Computed values

formula  system  functional  result
TS1 for Sc–O bond cleavage in Sc(OH)F(H2O)-OSc(OH)2(H2O) (Sc2O3 cluster model) by aqueous HF2⁻  3 further explicit waters, etchant at 1 mol/L, a path on which the metal first binds the new group; at this point: Sc-F forms  ωB97M-V/SMD//B3LYP-D4  Sc-O Wiberg bond order (bond to the leaving group) 0.54
intermediate in the aqueous cleavage of the Sc-O bond of Sc(OH)2(H2O)-OSi(OH)3 (a cluster model of a silicate of Sc) by HF  3 further explicit waters, etchant at 1 mol/L, a path on which the metal first binds the new group; at this point: with the bond whole and a new group other than water on the metal  ωB97M-V/SMD//B3LYP-D4  Sc-O Wiberg bond order (bond to the leaving group) 0.64; intrinsic atomic orbital charge on the central Sc 1.37 e; intrinsic atomic orbital charge on the leaving O -1.00 e; Sc-F Wiberg bond order (new bond) 0.64